Compound; Symmetry; System; Functional; Result
orthorhombic CaGeO3 perovskite; -; -; HSE06; calculated Eg 3.91 eV
Y2AlTeSeBr3Cl2; #2; -; r2SCAN; heat of formation -1.90 eV per atom
Ru2HfGa; #225; -; r2SCAN, from the optical spectrum; intraband plasma frequency 4.60 eV
Ge31Si; #115; -; HSE06; calculated Eg 0.77 eV
GaAl3N4; #160; -; HSE06; "position of the strongest Raman peak above 50 cm⁻¹ (HSE06) 648 cm⁻¹; HSE06 Raman efficiency of the most intense line above 50 cm⁻¹ 16.4 10⁻⁹ per cm and steradian; HSE06 Raman efficiency summed over all non-longitudinal modes above 50 cm⁻¹ 76.8 10⁻⁹ per cm and steradian; HSE06 area fraction of the strongest peak in the Raman spectrum 21 %; frequency of the highest optical mode at Γ calculated with the HSE06 hybrid functional, neglecting LO–TO splitting 849 cm⁻¹"
SiSF8; #146; -; r2SCAN+rVV10; "theoretical density 2.49 g/cm³; energy above the convex hull of competing phases 66 meV atom⁻¹; crystal binding energy relative to isolated atoms 4.01 eV per atom"
AgNbS2; #160; -; r2SCAN+rVV10; heat of formation -0.94 eV per atom
AgNiCoO4; #2; -; r2SCAN; volume 11.1 Å^3/atom
Ag2HgSnS4; #121; -; r2SCAN+rVV10; volume 24.3 Å^3/atom
Mg2AlSbN4; #82; -; HSE06; calculated Eg 3.34 eV
(301)-oriented LiZnPSe4 surface; #82; -; r2SCAN+rVV10; γ_surf 0.41 J m-2
AlTiNbO6; #102; -; Meep, on r2SCAN with the gap of HSE06; "wire-grid extinction ratio (ER) at λ = 193 nm 25.7 dB; WGP transmittance at 193 nm 28 %"
AgCu3O2; #72; temperature: 900, bands: hse06, carriers: electrons, doping: 19; AMSET without the carriers' screening of phonons (r2SCAN's bands fitted to HSE06's, with spin-orbit coupling); "Seebeck coefficient calculated with AMSET at 900 K and an electron concentration of 10¹⁹ cm⁻³ -424 uV/K; peak n-type thermoelectric power factor S²σ at 900 K from AMSET 8.6 μW/(cm K²); maximum n-type power factor along the best axis at 900 K (AMSET) 9.1 μW/(cm K²); AMSET n-type PF_best/PF_worst at 900 K and the optimal doping for the best axis 1.2; ZT at optimal n-type doping (T = 900 K, assumed κL) 0.55"
LaNb3O8; Amm2; -; r2SCAN; bulk modulus B0 191 GPa
Nb2N; Pnnm; -; r2SCAN; volume 13.5 Å^3/atom
delafossite CuInO2; #166; temperature: 300, grain: 50; Boltzmann equation in the hybrid HSE06; "average lattice thermal conductivity at 300 K from the Boltzmann transport equation (HSE06) 31.99 W/(m K); lattice thermal conductivity along the least conductive direction at 300 K (BTE, HSE06) 26.95 W/(m K); ratio of maximum to minimum directional lattice thermal conductivity at 300 K from the Boltzmann transport equation with HSE06 1.56; mean relative phonon linewidth at 300 K (BTE, HSE06) 1.10 %; off-diagonal share of the lattice thermal conductivity at 300 K in an HSE06 BTE calculation 0.00 %; HSE06 mean lattice thermal conductivity κ_lat at 300 K including boundary scattering in 50 nm grains 10.3 W/(m K)"